Mg3Sn3S2Te4 (P4mm) / MACE-MPA-0 (machine-learned potential) (remark: without LO-TO splitting) / highest phonon wavenumber at q = 0 (without LO–TO splitting): 279 cm-1
MoTi3S6Se2 (C2/m) / PET-MAD-S 1.6 (machine-learned potential) (remark: without LO-TO splitting) / highest phonon wavenumber at q = 0 (without LO–TO splitting): 389 cm-1
TaHf7 (I4/mmm) / DFT (PBEsol) (remark: without LO-TO splitting) / highest phonon wavenumber at q = 0 (without LO–TO splitting): 138 cm-1
AgNi3Cu3Al (R3m) / EAM (force field) (remark: without LO-TO splitting) / highest phonon wavenumber at q = 0 (without LO–TO splitting): 283 cm-1